Ca2MnN2 (C2/m)
functional: r2SCAN shifted to the HSE06 gap
refractive index at long wavelengths: 3.77
electronic permittivity: 14.2
refractive index at 589 nm: 2.89
birefringence at long wavelengths: 1.854
birefringence at 589 nm: 1.610
onset of direct absorption at 1 per μm: 0.66 eV

Pt2CoK2S4 (C2/m)
functional: HSE06
computed band gap: 1.93 eV

C6H12N2O3 (P-1)
functional: r2SCAN+rVV10 shifted to the HSE06 gap
onset of direct absorption at 1 per μm: 6.21 eV
computed onset above band gap: 0.09 eV
onset of direct absorption at 10 per μm: 6.28 eV
direct absorption at 589 nm: 0.00 per μm
efficiency of an ideal solar cell 0.5 μm thick by direct absorption: 0.0 %

AuCoSc2C (P4/mmm)
functional: r²SCAN
states at Fermi level with spin-orbit coupling: 0.41 per eV per atom